First-principles data

## Sb2Se3, sheet
revPBE results
calculated E_gap: 0.81 eV

## Cs3 F7 Ti1 (P4/mbm, #127), +1.2% isotropic strain within the (001) plane
DFT-PBE results
calculated E_gap: 3.16 eV

## As3 S1 Se2 (P3̄m1, #164), at p = 5 GPa
DFT (LDA) results
calculated E_gap: 0.00 eV

## Ge1 In2 O7 Si1 (Cm, #8), -1.5% isotropic strain within the (001) plane
GW (G₀W₀@PBE) results
calculated E_gap: 4.45 eV

## Se1 Sr1 Te1 Zn1 (R3m, #160)
DFT-PBE results
calculated E_gap: 1.01 eV

## Hg4 Pb1 S5 (Imm2, #44)
HSE06@PBE results
calculated E_gap: 1.25 eV

## Cr1 Re1 (Pm3̄m, #221), at p = 16 GPa
DFT-r2SCAN results
calculated E_gap: 0.00 eV

## Mo1 Se1 Te1 (P6̄m2, #187)
r²SCAN+rVV10 results
calculated E_gap: 0.55 eV